Calculated properties

Zr2HfS3Se3, neutral Zr monovacancy (site 2 of 2) in a sheet, supercell of 27 atoms; mTASK (remark: doubtful); ionization energy: 6.58 eV
AlSb in P4_2/mnm, (1 0 0)-oriented surface, 15.0-Å-thick slab; DFT (PBEsol); ionization energy: 5.11 eV [observed: AlSb (phase not stated): ionisation energy = 5.22 eV (photothreshold)]